| crystal | symmetry | case | method | remark | result |
|---|---|---|---|---|---|
| MoW2VSe5Te3 | #6 | - | DFT (LDA) | - | density of electronic states g(E) within roughly 0.4 eV on either side of the Fermi level 0.412 states/eV per atom |
| La6As2P3S | P-1 | Se substituting for P (site 2 of 2), 1 in 9 | SCAN+rVV10 | - | density of electronic states g(E) within roughly 0.4 eV on either side of the Fermi level 0.241 states/eV per atom |
| TaMn4Rh | #216 | Cr_Mn center, 1 in 16 | MS2 | doubtful: the average over energy may be far from the value at the Fermi level itself, and can even change the other way | density of electronic states g(E) within roughly 0.4 eV on either side of the Fermi level 1.096 states/eV per atom |
| CaF2-type NiSi2 | - | Ag_Si center, 1 in 16 | HISS | - | density of electronic states g(E) within roughly 0.4 eV on either side of the Fermi level 0.138 states/eV per atom |
| ordered PtSSe0.6Te0.4 | #156 | neutral S_Pt center (site 3 of 5), 45-atom cell | DFT (LDA) | - | density of electronic states g(E) within roughly 0.4 eV on either side of the Fermi level 0.287 states/eV per atom |
| cubic TiAl3 | - | Hf_Ti center, 1 in 8 | hybrid DFT (HSE06) | - | density of electronic states g(E) within roughly 0.4 eV on either side of the Fermi level 0.435 states/eV per atom |
| hexagonal Ti3Sn | - | Cd_Sn center, 1 in 6 | r2SCAN+SOC | - | density of electronic states g(E) within roughly 0.4 eV on either side of the Fermi level 1.070 states/eV per atom |
| Ba2Ag3InAl4 | #115 | - | HSEsol | - | density of electronic states g(E) within roughly 0.4 eV on either side of the Fermi level 0.475 states/eV per atom |
| luzonite Cu3AsS4 | - | Fe_Cu center (site 1 of 2), 1 in 12 | DFT (r2SCAN) | - | density of electronic states g(E) within roughly 0.4 eV on either side of the Fermi level 0.239 states/eV per atom; degree of spin polarisation around EF -5.80 %; net spin magnetisation per cell 3.681 μB; largest single-site spin moment (m_max) 3.260 μB |
| Hf4PdGa | #124 | Pt_Pd center, 1 in 4 | r2SCAN+SOC | - | density of electronic states g(E) within roughly 0.4 eV on either side of the Fermi level 0.982 states/eV per atom |
| SrRh2B2N | #139 | neutral Vac_N center, 30-atom cell | TM | - | density of electronic states g(E) within roughly 0.4 eV on either side of the Fermi level 0.229 states/eV per atom |
| Y5Rh2O12 | #12 | - | DFT-PBEsol | - | density of electronic states g(E) within roughly 0.4 eV on either side of the Fermi level 0.401 states/eV per atom; degree of spin polarisation around EF -24.86 %; Hill shear modulus 68.03 GPa; Young's modulus (Voigt–Reuss–Hill average) 178.8 GPa; largest single-site spin moment (m_max) 0.678 μB; Poisson's ratio (Voigt–Reuss–Hill average) 0.315 |
| CaCo6As4 | #187 | - | rev-vdW-DF2 | - | density of electronic states g(E) within roughly 0.4 eV on either side of the Fermi level 0.712 states/eV per atom |
| Zr2IrP | P-1 | - | hybrid DFT (HSE06) | - | density of electronic states g(E) within roughly 0.4 eV on either side of the Fermi level 0.497 states/eV per atom |
| Cu11Ga3 | #6 | Cd_Ga center (site 1 of 2), 1 in 6 | OFR2 | - | density of electronic states g(E) within roughly 0.4 eV on either side of the Fermi level 0.298 states/eV per atom |
| TaS2 | - | N_S center in a sheet, 12.5% N | MS-B86bl | - | density of electronic states g(E) within roughly 0.4 eV on either side of the Fermi level 0.380 states/eV per atom |